Simulation summary

With WC, we obtain for TaNi₆In in P6̄m2, hexagonal a density of states N(E) averaged over approximately EF ± 0.2 eV of 0.441 states/eV per atom.
With DFT (PBEsol), we obtain for ordered Ba₀.₅Sr₀.₅Bi₅ in C2/m, monoclinic (+4.5% shear deformation between [010] and [100]) (remark: without LO-TO splitting) a top zone-centre optical mode of 120 cm-1.
With r2SCAN meta-GGA, we obtain for La₃Cd₂ in I4/mmm, tetragonal an a of 3.946 angstrom, a lattice constant c of 20.25 angstrom, a calculated density of 6.757 g/cm³ and an average nearest-neighbor distance ⟨dNN⟩ of 3.361 angstrom.
With MS0, we obtain for ordered Ba₀.₇₅Ca₀.₂₅S in Cmmm, orthorhombic a formation energy per atom of -2.30 eV atom⁻¹.
With optPBE-vdW, we obtain for YIrCoSi2 in I-4m2 a formation energy per atom of -0.91 eV atom⁻¹.
Calculations on ordered YSb₀.₂₅As₀.₇₅ in Pm3̄m, cubic with PET-OMAD-S (machine-learned potential) yield an isotropic aggregate VS of 2.680 km/s and a Debye temperature from elastic constants of 302.3 K.
Calculations on Y₂Sc₂InN₅ in Immm, orthorhombic with r2SCAN meta-GGA yield a me* of 0.34 mₑ.
With SOGGA, we obtain for LaNb₂Ru₃ in P4/mmm, tetragonal a density of states N(E) averaged over approximately EF ± 0.4 eV of 0.681 states/eV per atom.